PET-OMAD-S (machine-learned potential) run on orthorhombic Ta2HfC3(010) surface in Immm, 9.0 Å film finished: γ_surf = 1.7 J/m²
PET-MAD-S 1.6 (machine-learned potential) run on rocksalt NbC(001) surface in Fm-3m, 13.3 Å film finished: γ_surf = 1.4 J/m²; vs observed: NbC (Fm-3m): mean surface energy 2.35 J/m²
DFT (PBEsol) run on rhombohedral C4Si(10-11) surface in R-3m, 9.5 Å film finished: γ_surf = 2.4 J/m²
PBEsol+D3 run on monoclinic Mg5Se2Te3(100) surface in C2/m, 13.7 Å film (remark: doubtful: it includes the strain energy of another functional's geometry) finished: γ_surf = 0.6 J/m²
PBE+D3(BJ) run on rhombohedral CaGeSi(11-20) surface in R3m, 7.8 Å film (remark: doubtful: it includes the strain energy of another functional's geometry) finished: γ_surf = 1.1 J/m²
DFT (PBE) run on trigonal Fe2Si(10-10) surface in P-3m1, 6.8 Å film finished: γ_surf = 2.1 J/m²
DFT (PBE) run on rhombohedral Sn4C3Ge(11-20) surface in R3m, 3.8 Å film finished: γ_surf = 0.7 J/m²
PET-MAD-S 1.6 (machine-learned potential) run on In2AlSb3 in P3m1, (11-20) surface, 6.7 Å film finished: γ_surf = 0.5 J/m²
DFT (PBEsol) run on orthorhombic Ti2CN(010) surface in Cmmm, 10.6 Å film finished: γ_surf = 1.7 J/m²
DFT (PBEsol) run on rhombohedral PdPtK4(11-20) surface in R-3m, 5.4 Å film finished: γ_surf = 0.2 J/m²
DFT (PBEsol) run on tetragonal InScN2(110) surface in P4/mmm, 9.1 Å film finished: γ_surf = 1.0 J/m²
DFT (PBE) run on monoclinic LaSrI4(001) surface in C2/c, 9.3 Å film finished: γ_surf = 0.3 J/m²
DFT (r2SCAN) run on C54 TiSi2(100) surface in Fddd, 3.6 Å film (remark: doubtful: it includes the strain energy of another functional's geometry) finished: γ_surf = 2.0 J/m²
PET-MAD-S 1.6 (machine-learned potential) run on In in Im-3m, (001) surface, 5.7 Å film finished: γ_surf = 0.5 J/m²; vs observed: In (I4/mmm): mean surface energy 0.63 J/m² (generally measured just below the melting point)
DFT (PBE) run on MnP-type NiGe(010) surface, 5.1 Å film (remark: doubtful: it includes the strain energy of another functional's geometry) finished: γ_surf = 1.4 J/m²
DFT-LDA run on rocksalt AlN(110) surface, 7.2 Å film (remark: doubtful: it includes the strain energy of another functional's geometry) finished: γ_surf = 3.8 J/m²
DFT (PBE) run on AlB3N4 in P3m1, (11-20) surface, 5.4 Å film finished: γ_surf = 0.0 J/m²
PBE+D3(BJ) run on orthorhombic Si2CGe(100) surface in Pmn21, 6.6 Å film (remark: doubtful: it includes the strain energy of another functional's geometry) finished: γ_surf = 1.0 J/m²
DFT (PBE) run on YScAlN3 in P3m1, (11-20) surface, 8.0 Å film finished: γ_surf = 2.0 J/m²
DFT (PBE) run on monoclinic TiHfO4(010) surface in P21/m, 7.7 Å film (remark: doubtful: it includes the strain energy of another functional's geometry) finished: γ_surf = 0.5 J/m²
MACE-MPA-0+D3(BJ) (machine-learned potential) run on β-NaFeO2-type InLiSe2(010) surface, 12.8 Å film finished: γ_surf = 0.6 J/m²
DFT (r2SCAN) run on PbSO3 in P21/m, (010) surface, 8.0 Å film finished: γ_surf = 0.5 J/m²
DFT (PBE) run on WC-type NbN(11-20) surface, 4.4 Å film (remark: doubtful: it includes the strain energy of another functional's geometry) finished: γ_surf = 2.9 J/m²
DFT (PBEsol) run on cubic Au(111) surface in Fm-3m, 12.0 Å film (remark: doubtful: it includes the strain energy of another functional's geometry) finished: γ_surf = 1.0 J/m²; vs observed: Au (Fm-3m): mean surface energy 1.41 J/m² (at melting point, in vacuum, zero creep)